First-principles data

MgC₂ (magnesium acetylide) (P4₂/mnm), Ti at the Mg position (Ti_Mg), on 1 of 16 sublattice sites by mBEEF (remark: doubtful: it includes the strain energy of another functional's geometry) -> energy of substitution 0.1 eV